Computed values

Sr3Pd2Zn2P4 (P-3m1) was studied in r2SCAN, where its Drude plasma energy ħΩ_p equals 3.57 eV, its rms electron group velocity at E_F equals 6.96 ×10⁵ m/s, its product of electrical resistivity ρ and carrier mean free path λ equals 32.1 ×10⁻¹⁶ Ω m², its minimum plasma energy ħω_p equals 0.18 eV, its largest principal value of ω_p equals 4.38 eV and its ρ × λ (best axis) equals 21.4 ×10⁻¹⁶ Ω m². Within r2SCAN+rVV10, Pd2PtTe6 (C2/m) is found to have a Drude plasma energy ħΩ_p of 3.38 eV, an rms electron group velocity at E_F of 5.63 ×10⁵ m/s, a product of electrical resistivity ρ and carrier mean free path λ of 25.6 ×10⁻¹⁶ Ω m², a minimum plasma energy ħω_p of 2.87 eV, a largest principal value of ω_p of 3.74 eV and a ρ × λ (best axis) of 20.7 ×10⁻¹⁶ Ω m². Within r2SCAN, CrCo2Rh (I-4m2) is found to have a Drude plasma energy ħΩ_p of 4.92 eV, an rms electron group velocity at E_F of 4.00 ×10⁵ m/s, a product of electrical resistivity ρ and carrier mean free path λ of 8.80 ×10⁻¹⁶ Ω m², a minimum plasma energy ħω_p of 4.58 eV, a largest principal value of ω_p of 5.55 eV and a ρ × λ (best axis) of 7.22 ×10⁻¹⁶ Ω m². Within r2SCAN+rVV10, La6SiAs2S3 (C2/m) is found to have a Drude plasma energy ħΩ_p of 3.49 eV, an rms electron group velocity at E_F of 6.38 ×10⁵ m/s, a product of electrical resistivity ρ and carrier mean free path λ of 26.8 ×10⁻¹⁶ Ω m², a minimum plasma energy ħω_p of 3.40 eV, a largest principal value of ω_p of 3.58 eV and a ρ × λ (best axis) of 26.1 ×10⁻¹⁶ Ω m². AgIn6Sn (P-1) was studied in r2SCAN, where its Drude plasma energy ħΩ_p equals 5.90 eV, its rms electron group velocity at E_F equals 9.47 ×10⁵ m/s, its product of electrical resistivity ρ and carrier mean free path λ equals 14.2 ×10⁻¹⁶ Ω m², its minimum plasma energy ħω_p equals 5.56 eV, its largest principal value of ω_p equals 6.29 eV and its ρ × λ (best axis) equals 12.7 ×10⁻¹⁶ Ω m². LaAu2Sn2 (P21/m) was studied in r2SCAN, where its Drude plasma energy ħΩ_p equals 3.78 eV, its rms electron group velocity at E_F equals 5.91 ×10⁵ m/s, its product of electrical resistivity ρ and carrier mean free path λ equals 22.2 ×10⁻¹⁶ Ω m², its minimum plasma energy ħω_p equals 3.43 eV, its largest principal value of ω_p equals 3.99 eV and its ρ × λ (best axis) equals 19.5 ×10⁻¹⁶ Ω m². Within r2SCAN, PdAu3Zn8 (P1) is found to have a Drude plasma energy ħΩ_p of 5.38 eV, an rms electron group velocity at E_F of 8.43 ×10⁵ m/s, a product of electrical resistivity ρ and carrier mean free path λ of 15.5 ×10⁻¹⁶ Ω m², a minimum plasma energy ħω_p of 5.06 eV, a largest principal value of ω_p of 5.75 eV and a ρ × λ (best axis) of 14.3 ×10⁻¹⁶ Ω m². Within r2SCAN, YMnRuC2 (I-4m2) is found to have a Drude plasma energy ħΩ_p of 3.92 eV, an rms electron group velocity at E_F of 4.24 ×10⁵ m/s, a product of electrical resistivity ρ and carrier mean free path λ of 15.1 ×10⁻¹⁶ Ω m², a minimum plasma energy ħω_p of 2.96 eV, a largest principal value of ω_p of 4.32 eV and a ρ × λ (best axis) of 12.9 ×10⁻¹⁶ Ω m². Within r2SCAN, LaNiAu2 (Cmcm) is found to have a Drude plasma energy ħΩ_p of 3.83 eV, an rms electron group velocity at E_F of 4.69 ×10⁵ m/s, a product of electrical resistivity ρ and carrier mean free path λ of 16.5 ×10⁻¹⁶ Ω m², a minimum plasma energy ħω_p of 2.74 eV, a largest principal value of ω_p of 4.29 eV and a ρ × λ (best axis) of 13.5 ×10⁻¹⁶ Ω m². Within r2SCAN, Mn2Au5 (C2/m) is found to have a Drude plasma energy ħΩ_p of 4.89 eV, an rms electron group velocity at E_F of 7.87 ×10⁵ m/s, a product of electrical resistivity ρ and carrier mean free path λ of 16.7 ×10⁻¹⁶ Ω m², a minimum plasma energy ħω_p of 4.50 eV, a largest principal value of ω_p of 5.47 eV and a ρ × λ (best axis) of 13.6 ×10⁻¹⁶ Ω m². Sr4RhPd (C2/c) was studied in r2SCAN, where its Drude plasma energy ħΩ_p equals 2.38 eV, its rms electron group velocity at E_F equals 3.71 ×10⁵ m/s, its product of electrical resistivity ρ and carrier mean free path λ equals 34.1 ×10⁻¹⁶ Ω m², its minimum plasma energy ħω_p equals 1.84 eV, its largest principal value of ω_p equals 3.13 eV and its ρ × λ (best axis) equals 21.6 ×10⁻¹⁶ Ω m². Y2Ni2GaAl (Pm) was studied in r2SCAN, where its Drude plasma energy ħΩ_p equals 3.88 eV, its rms electron group velocity at E_F equals 3.67 ×10⁵ m/s, its product of electrical resistivity ρ and carrier mean free path λ equals 13.0 ×10⁻¹⁶ Ω m², its minimum plasma energy ħω_p equals 3.03 eV, its largest principal value of ω_p equals 5.06 eV and its ρ × λ (best axis) equals 7.93 ×10⁻¹⁶ Ω m². Within r2SCAN, La2Ni2Ge3 (Cmcm) is found to have a Drude plasma energy ħΩ_p of 1.91 eV, an rms electron group velocity at E_F of 2.57 ×10⁵ m/s, a product of electrical resistivity ρ and carrier mean free path λ of 38.4 ×10⁻¹⁶ Ω m², a minimum plasma energy ħω_p of 1.59 eV, a largest principal value of ω_p of 2.12 eV and a ρ × λ (best axis) of 31.6 ×10⁻¹⁶ Ω m². Within r2SCAN+rVV10, Ba2GeSbAs (P2_1/m) is found to have a Drude plasma energy ħΩ_p of 0.99 eV, an rms electron group velocity at E_F of 3.53 ×10⁵ m/s, a product of electrical resistivity ρ and carrier mean free path λ of 183 ×10⁻¹⁶ Ω m², a minimum plasma energy ħω_p of 0.65 eV, a largest principal value of ω_p of 1.40 eV and a ρ × λ (best axis) of 102 ×10⁻¹⁶ Ω m². Within r2SCAN, Ti2MoAl2 (C2/m) is found to have a Drude plasma energy ħΩ_p of 3.26 eV, an rms electron group velocity at E_F of 3.11 ×10⁵ m/s, a product of electrical resistivity ρ and carrier mean free path λ of 15.7 ×10⁻¹⁶ Ω m², a minimum plasma energy ħω_p of 2.90 eV, a largest principal value of ω_p of 3.72 eV and a ρ × λ (best axis) of 12.1 ×10⁻¹⁶ Ω m². TbCo2Ge2 (I4/mmm) was studied in r2SCAN, where its Drude plasma energy ħΩ_p equals 3.48 eV, its rms electron group velocity at E_F equals 3.85 ×10⁵ m/s, its product of electrical resistivity ρ and carrier mean free path λ equals 16.5 ×10⁻¹⁶ Ω m², its minimum plasma energy ħω_p equals 3.13 eV, its largest principal value of ω_p equals 4.09 eV and its ρ × λ (best axis) equals 12.7 ×10⁻¹⁶ Ω m². Ti6Ni5Ir (C2/m) was studied in r2SCAN, where its Drude plasma energy ħΩ_p equals 2.27 eV, its rms electron group velocity at E_F equals 2.02 ×10⁵ m/s, its product of electrical resistivity ρ and carrier mean free path λ equals 21.0 ×10⁻¹⁶ Ω m², its minimum plasma energy ħω_p equals 1.67 eV, its largest principal value of ω_p equals 2.57 eV and its ρ × λ (best axis) equals 17.2 ×10⁻¹⁶ Ω m². Ca3PdPt2 (Cmmm) was studied in r2SCAN, where its Drude plasma energy ħΩ_p equals 3.77 eV, its rms electron group velocity at E_F equals 6.62 ×10⁵ m/s, its product of electrical resistivity ρ and carrier mean free path λ equals 25.2 ×10⁻¹⁶ Ω m², its minimum plasma energy ħω_p equals 3.42 eV, its largest principal value of ω_p equals 4.04 eV and its ρ × λ (best axis) equals 23.1 ×10⁻¹⁶ Ω m². Within r2SCAN, La2Au2Zn15 (R-3m) is found to have a Drude plasma energy ħΩ_p of 3.64 eV, an rms electron group velocity at E_F of 4.94 ×10⁵ m/s, a product of electrical resistivity ρ and carrier mean free path λ of 20.3 ×10⁻¹⁶ Ω m², a minimum plasma energy ħω_p of 3.50 eV, a largest principal value of ω_p of 3.89 eV and a ρ × λ (best axis) of 17.5 ×10⁻¹⁶ Ω m². Within r2SCAN, Hf2PdAl3 (P6_3/mmc) is found to have a Drude plasma energy ħΩ_p of 3.53 eV, an rms electron group velocity at E_F of 3.69 ×10⁵ m/s, a product of electrical resistivity ρ and carrier mean free path λ of 15.8 ×10⁻¹⁶ Ω m², a minimum plasma energy ħω_p of 2.98 eV, a largest principal value of ω_p of 4.43 eV and a ρ × λ (best axis) of 10.3 ×10⁻¹⁶ Ω m². Mn4FeC2 (C2) was studied in r2SCAN, where its Drude plasma energy ħΩ_p equals 1.65 eV, its rms electron group velocity at E_F equals 1.40 ×10⁵ m/s, its product of electrical resistivity ρ and carrier mean free path λ equals 27.6 ×10⁻¹⁶ Ω m², its minimum plasma energy ħω_p equals 1.51 eV, its largest principal value of ω_p equals 1.89 eV and its ρ × λ (best axis) equals 22.2 ×10⁻¹⁶ Ω m². Mn2Ni9As (P4/mmm) was studied in r2SCAN, where its Drude plasma energy ħΩ_p equals 4.22 eV, its rms electron group velocity at E_F equals 3.72 ×10⁵ m/s, its product of electrical resistivity ρ and carrier mean free path λ equals 12.5 ×10⁻¹⁶ Ω m², its minimum plasma energy ħω_p equals 4.05 eV, its largest principal value of ω_p equals 4.31 eV and its ρ × λ (best axis) equals 11.7 ×10⁻¹⁶ Ω m². Within r2SCAN, BaCuIn2 (Cmcm) is found to have a Drude plasma energy ħΩ_p of 3.92 eV, an rms electron group velocity at E_F of 6.01 ×10⁵ m/s, a product of electrical resistivity ρ and carrier mean free path λ of 20.5 ×10⁻¹⁶ Ω m², a minimum plasma energy ħω_p of 3.48 eV, a largest principal value of ω_p of 4.34 eV and a ρ × λ (best axis) of 16.8 ×10⁻¹⁶ Ω m². Within r2SCAN, LiSc2Mg5 (I4/mmm) is found to have a Drude plasma energy ħΩ_p of 4.85 eV, an rms electron group velocity at E_F of 5.61 ×10⁵ m/s, a product of electrical resistivity ρ and carrier mean free path λ of 12.3 ×10⁻¹⁶ Ω m², a minimum plasma energy ħω_p of 4.51 eV, a largest principal value of ω_p of 5.00 eV and a ρ × λ (best axis) of 11.5 ×10⁻¹⁶ Ω m². Within r2SCAN, ZrZn7 (P4/mmm) is found to have a Drude plasma energy ħΩ_p of 5.51 eV, an rms electron group velocity at E_F of 7.88 ×10⁵ m/s, a product of electrical resistivity ρ and carrier mean free path λ of 13.9 ×10⁻¹⁶ Ω m², a minimum plasma energy ħω_p of 4.57 eV, a largest principal value of ω_p of 5.92 eV and a ρ × λ (best axis) of 12.2 ×10⁻¹⁶ Ω m². Mg4Ni2In3 (C2/m) was studied in r2SCAN, where its Drude plasma energy ħΩ_p equals 4.80 eV, its rms electron group velocity at E_F equals 7.56 ×10⁵ m/s, its product of electrical resistivity ρ and carrier mean free path λ equals 17.0 ×10⁻¹⁶ Ω m², its minimum plasma energy ħω_p equals 3.86 eV, its largest principal value of ω_p equals 5.42 eV and its ρ × λ (best axis) equals 13.9 ×10⁻¹⁶ Ω m². Mg2Ir5B2As (P4/mbm) was studied in r2SCAN, where its Drude plasma energy ħΩ_p equals 4.15 eV, its rms electron group velocity at E_F equals 5.58 ×10⁵ m/s, its product of electrical resistivity ρ and carrier mean free path λ equals 17.5 ×10⁻¹⁶ Ω m², its minimum plasma energy ħω_p equals 2.96 eV, its largest principal value of ω_p equals 5.85 eV and its ρ × λ (best axis) equals 9.20 ×10⁻¹⁶ Ω m². HfZr2Sn (P4/mmm) was studied in r2SCAN, where its Drude plasma energy ħΩ_p equals 3.74 eV, its rms electron group velocity at E_F equals 3.62 ×10⁵ m/s, its product of electrical resistivity ρ and carrier mean free path λ equals 13.7 ×10⁻¹⁶ Ω m², its minimum plasma energy ħω_p equals 3.69 eV, its largest principal value of ω_p equals 3.84 eV and its ρ × λ (best axis) equals 13.1 ×10⁻¹⁶ Ω m². Within r2SCAN, Nb5Ru6Sb (Immm) is found to have a Drude plasma energy ħΩ_p of 2.96 eV, an rms electron group velocity at E_F of 2.89 ×10⁵ m/s, a product of electrical resistivity ρ and carrier mean free path λ of 17.2 ×10⁻¹⁶ Ω m², a minimum plasma energy ħω_p of 1.98 eV, a largest principal value of ω_p of 3.50 eV and a ρ × λ (best axis) of 11.9 ×10⁻¹⁶ Ω m². Sc5Ni2Ga5 (C2/m) was studied in r2SCAN, where its Drude plasma energy ħΩ_p equals 2.51 eV, its rms electron group velocity at E_F equals 2.41 ×10⁵ m/s, its product of electrical resistivity ρ and carrier mean free path λ equals 20.6 ×10⁻¹⁶ Ω m², its minimum plasma energy ħω_p equals 2.47 eV, its largest principal value of ω_p equals 2.57 eV and its ρ × λ (best axis) equals 20.1 ×10⁻¹⁶ Ω m². Ca2CoSi (Fmm2) was studied in r2SCAN+rVV10, where its Drude plasma energy ħΩ_p equals 2.80 eV, its rms electron group velocity at E_F equals 3.23 ×10⁵ m/s, its product of electrical resistivity ρ and carrier mean free path λ equals 22.3 ×10⁻¹⁶ Ω m², its minimum plasma energy ħω_p equals 1.29 eV, its largest principal value of ω_p equals 3.56 eV and its ρ × λ (best axis) equals 14.2 ×10⁻¹⁶ Ω m². Within r2SCAN, Sr3Ca (C2/m) is found to have a Drude plasma energy ħΩ_p of 2.19 eV, an rms electron group velocity at E_F of 2.90 ×10⁵ m/s, a product of electrical resistivity ρ and carrier mean free path λ of 32.7 ×10⁻¹⁶ Ω m², a minimum plasma energy ħω_p of 1.67 eV, a largest principal value of ω_p of 2.87 eV and a ρ × λ (best axis) of 21.5 ×10⁻¹⁶ Ω m².